r2SCAN+rVV10 gives the ligand transfer F* + AlH(CH3)2 → H* + AlF(CH3)2, which hands H to a top Si atom (originally bonded to 3 O and 1 F) on amorphous SiO2 with 4.1 F per nm² (1.45 nm² cell) (remark: one patch of a glass that a learned potential made; the surface is metastable, as it has a lower form) a zero-point energy contribution to the activation energy from the adsorbed state of 0.05 eV, a ZPE correction to the transition-state energy (vs. separated reactants) of 0.10 eV, a zero-point correction to the adsorption energy before reaction of 0.05 eV and a zero-point energy correction to the reaction energy, from separated reactants to separated products of 0.05 eV.